First-principles data

Within r2SCAN+rVV10, Ir2WTe6 in P-1 is found to have a cell volume per atom of 25 Å³/atom.